- Al2AsSb [P-4m2], +1.5% biaxial strain in the (001) plane: PBEsol electron effective mass 0.12 m_0
- antifluorite lithium oxide, 5 GPa: PBEsol electron effective mass 0.50 m_0
- half-Heusler ZrNiGe [F-43m]: PBE electron effective mass 0.68 m_0
- 2H-silver gallium oxide: LDA electron effective mass 0.33 m_0